Simulation summary

Crystal	Symmetry	Method	Result
clinopyroxene MgGeO3	C2/c	r²SCAN	single-axis rms displacement u_rms (Mg, 0 K) 0.050 Å; single-axis rms displacement u_rms (Ge, 0 K) 0.034 Å; single-axis rms displacement u_rms (O, 0 K) 0.053 Å
K2P2O5F2	C2/c	r²SCAN	single-axis rms displacement u_rms (K, 0 K) 0.064 Å; single-axis rms displacement u_rms (P, 0 K) 0.051 Å; single-axis rms displacement u_rms (O, 0 K) 0.072 Å; single-axis rms displacement u_rms (F, 0 K) 0.077 Å
Ba2CuPO	P21/m	r²SCAN	single-axis rms displacement u_rms (Ba, 0 K) 0.040 Å; single-axis rms displacement u_rms (Cu, 0 K) 0.047 Å; single-axis rms displacement u_rms (P, 0 K) 0.054 Å; single-axis rms displacement u_rms (O, 0 K) 0.069 Å
K3MoO3(PO4)	C2/m	r²SCAN	single-axis rms displacement u_rms (K, 0 K) 0.062 Å; single-axis rms displacement u_rms (Mo, 0 K) 0.038 Å; single-axis rms displacement u_rms (P, 0 K) 0.045 Å; single-axis rms displacement u_rms (O, 0 K) 0.066 Å
YS2 (yttrium disulfide)	P21/c	r²SCAN	single-axis rms displacement u_rms (Y, 0 K) 0.040 Å; single-axis rms displacement u_rms (S, 0 K) 0.051 Å
zero-dimensional perovskite tetracesium lead hexabromide	-	r2SCAN+rVV10	single-axis rms displacement u_rms (Cs, 0 K) 0.053 Å; single-axis rms displacement u_rms (Pb, 0 K) 0.041 Å; single-axis rms displacement u_rms (Br, 0 K) 0.058 Å
Cs2LiLa(BO3)2	Pbcm	r²SCAN	single-axis rms displacement u_rms (Cs, 0 K) 0.047 Å; single-axis rms displacement u_rms (Li, 0 K) 0.080 Å; single-axis rms displacement u_rms (La, 0 K) 0.035 Å; single-axis rms displacement u_rms (B, 0 K) 0.056 Å; single-axis rms displacement u_rms (O, 0 K) 0.067 Å
Sr3V2H2O5	Immm	r²SCAN	single-axis rms displacement u_rms (Sr, 0 K) 0.039 Å; single-axis rms displacement u_rms (V, 0 K) 0.037 Å; single-axis rms displacement u_rms (O, 0 K) 0.057 Å; single-axis rms displacement u_rms (H, 0 K) 0.135 Å
orthorhombic sodium manganese dioxide	-	r2SCAN+U	single-axis rms displacement u_rms (Na, 0 K) 0.059 Å; single-axis rms displacement u_rms (Mn, 0 K) 0.039 Å; single-axis rms displacement u_rms (O, 0 K) 0.055 Å
M'-LuTaO4	P2/c	r²SCAN	single-axis rms displacement u_rms (Lu, 0 K) 0.030 Å; single-axis rms displacement u_rms (Ta, 0 K) 0.027 Å; single-axis rms displacement u_rms (O, 0 K) 0.054 Å
ordered CdTe0.75S0.25	Pmn21	r2SCAN+rVV10	single-axis rms displacement u_rms (Cd, 0 K) 0.049 Å; single-axis rms displacement u_rms (Te, 0 K) 0.043 Å; single-axis rms displacement u_rms (S, 0 K) 0.054 Å
RhSbSe	P213	r²SCAN	single-axis rms displacement u_rms (Rh, 0 K) 0.032 Å; single-axis rms displacement u_rms (Sb, 0 K) 0.032 Å; single-axis rms displacement u_rms (Se, 0 K) 0.036 Å
Mn2TiS4	Imma	r²SCAN	single-axis rms displacement u_rms (Mn, 0 K) 0.050 Å; single-axis rms displacement u_rms (Ti, 0 K) 0.052 Å; single-axis rms displacement u_rms (S, 0 K) 0.053 Å
PbF4 (lead tetrafluoride)	I4/mmm	r2SCAN+rVV10	single-axis rms displacement u_rms (Pb, 0 K) 0.032 Å; single-axis rms displacement u_rms (F, 0 K) 0.073 Å
AgMgGaF6	P-31c	r²SCAN	single-axis rms displacement u_rms (Ag, 0 K) 0.047 Å; single-axis rms displacement u_rms (Mg, 0 K) 0.055 Å; single-axis rms displacement u_rms (Ga, 0 K) 0.042 Å; single-axis rms displacement u_rms (F, 0 K) 0.065 Å
KBa4Bi3O	I4/mcm	r2SCAN+rVV10	single-axis rms displacement u_rms (K, 0 K) 0.070 Å; single-axis rms displacement u_rms (Ba, 0 K) 0.042 Å; single-axis rms displacement u_rms (Bi, 0 K) 0.038 Å; single-axis rms displacement u_rms (O, 0 K) 0.067 Å
AgIn3As2Se2	P-4m2	r2SCAN+rVV10	single-axis rms displacement u_rms (Ag, 0 K) 0.059 Å; single-axis rms displacement u_rms (In, 0 K) 0.043 Å; single-axis rms displacement u_rms (As, 0 K) 0.043 Å; single-axis rms displacement u_rms (Se, 0 K) 0.047 Å
CrSbS3 (chromium antimony trisulfide)	Pnma	r2SCAN+rVV10	single-axis rms displacement u_rms (Cr, 0 K) 0.042 Å; single-axis rms displacement u_rms (Sb, 0 K) 0.042 Å; single-axis rms displacement u_rms (S, 0 K) 0.050 Å
BaPtSn3	I4mm	r²SCAN	single-axis rms displacement u_rms (Ba, 0 K) 0.041 Å; single-axis rms displacement u_rms (Pt, 0 K) 0.034 Å; single-axis rms displacement u_rms (Sn, 0 K) 0.039 Å
6H-perovskite Ba3ZnRu2O9	-	r²SCAN	single-axis rms displacement u_rms (Ba, 0 K) 0.037 Å; single-axis rms displacement u_rms (Zn, 0 K) 0.041 Å; single-axis rms displacement u_rms (Ru, 0 K) 0.031 Å; single-axis rms displacement u_rms (O, 0 K) 0.060 Å
Cu3(OH)2F4	P21/c	r²SCAN	single-axis rms displacement u_rms (Cu, 0 K) 0.043 Å; single-axis rms displacement u_rms (O, 0 K) 0.055 Å; single-axis rms displacement u_rms (H, 0 K) 0.125 Å; single-axis rms displacement u_rms (F, 0 K) 0.066 Å
chalcopyrite TlCuS2	I-42d	r²SCAN	single-axis rms displacement u_rms (Tl, 0 K) 0.039 Å; single-axis rms displacement u_rms (Cu, 0 K) 0.053 Å; single-axis rms displacement u_rms (S, 0 K) 0.052 Å
Ca3Se2S	P-3m1	r2SCAN+rVV10	single-axis rms displacement u_rms (Ca, 0 K) 0.051 Å; single-axis rms displacement u_rms (Se, 0 K) 0.042 Å; single-axis rms displacement u_rms (S, 0 K) 0.052 Å
MgAgAs-type LuNiSb	-	r²SCAN	single-axis rms displacement u_rms (Lu, 0 K) 0.031 Å; single-axis rms displacement u_rms (Ni, 0 K) 0.042 Å; single-axis rms displacement u_rms (Sb, 0 K) 0.033 Å
YScO3 (yttrium scandate)	P63cm	r²SCAN	single-axis rms displacement u_rms (Y, 0 K) 0.035 Å; single-axis rms displacement u_rms (Sc, 0 K) 0.039 Å; single-axis rms displacement u_rms (O, 0 K) 0.054 Å
Ca2NiCoSi4O12	C2	r2SCAN+U	single-axis rms displacement u_rms (Ca, 0 K) 0.049 Å; single-axis rms displacement u_rms (Ni, 0 K) 0.039 Å; single-axis rms displacement u_rms (Co, 0 K) 0.040 Å; single-axis rms displacement u_rms (Si, 0 K) 0.040 Å; single-axis rms displacement u_rms (O, 0 K) 0.055 Å
KTlBr4	Pnna	r2SCAN+rVV10	single-axis rms displacement u_rms (K, 0 K) 0.071 Å; single-axis rms displacement u_rms (Tl, 0 K) 0.045 Å; single-axis rms displacement u_rms (Br, 0 K) 0.062 Å
BaGa2H2	P-3m1	r²SCAN	single-axis rms displacement u_rms (Ba, 0 K) 0.040 Å; single-axis rms displacement u_rms (Ga, 0 K) 0.044 Å; single-axis rms displacement u_rms (H, 0 K) 0.138 Å
BiRuTe	P21/c	r²SCAN	single-axis rms displacement u_rms (Bi, 0 K) 0.030 Å; single-axis rms displacement u_rms (Ru, 0 K) 0.032 Å; single-axis rms displacement u_rms (Te, 0 K) 0.032 Å
TlTmSe2	R-3m	r2SCAN+rVV10	single-axis rms displacement u_rms (Tl, 0 K) 0.045 Å; single-axis rms displacement u_rms (Tm, 0 K) 0.035 Å; single-axis rms displacement u_rms (Se, 0 K) 0.043 Å
GaCrTeO6	P42nm	r2SCAN+U	single-axis rms displacement u_rms (Ga, 0 K) 0.035 Å; single-axis rms displacement u_rms (Cr, 0 K) 0.034 Å; single-axis rms displacement u_rms (Te, 0 K) 0.026 Å; single-axis rms displacement u_rms (O, 0 K) 0.051 Å
TaS3 (tantalum trisulfide)	P21/m	r2SCAN+rVV10	single-axis rms displacement u_rms (Ta, 0 K) 0.029 Å; single-axis rms displacement u_rms (S, 0 K) 0.047 Å